DFT results

Ti(NMe2)4 adsorbed on bare RuAl(110) (coverage 1.00 per nm², intact) was studied in vdW-DF2 (remark: the same calculation in r2SCAN+rVV10 missed its lab check), where its adsorption energy E_ads (negative = exothermic) equals -1.23 eV.
a self-trapped hole center in a-Ga2O3 (peroxide configuration, q = +2) (charge +2, as a peroxide ion, with O bonded to Ga at 1.95 Å, Ga at 2.02 Å, and O bonded to Ga at 1.90 Å, Ga at 2.06 Å, Ga at 2.28 Å) was studied in DFT-r2SCAN (remark: a learned potential made the glass), where its O–O bond distance equals 1.487 Å, its ω_max of the defect (harmonic, host fixed) equals 891 cm⁻¹ and its mean q_Bader of that O equals -0.72 e.
Within ωB97M-V//ωB97X-D3(BJ), the gas-phase dissociative electron attachment e⁻ + Ge(OH)(hfac) → Ge(OH) + hfac⁻ (hfac: hexafluoroacetylacetonato) (remark: not checked against measurements) is found to have a thermodynamic threshold energy at 0 K of 0.20 eV.
a 2-atom Ir nanocluster on the clean (10-10) face of wurtzite-type ZnO (lowest-energy 3D or upright configuration) was studied in r²SCAN+rVV10, where its minimum intra-cluster Ir-Ir bond length equals 2.24 Å, its minimum distance to surface O atoms equals 2.16 Å, its overall charge state of the cluster from Bader charge analysis equals 0.07 e, its cluster net spin magnetic moment from Hirshfeld analysis equals 2.0 μ_B and its cluster adhesion energy referenced to the unrelaxed gas-phase cluster in its supported shape (positive means bound) equals 2.88 eV.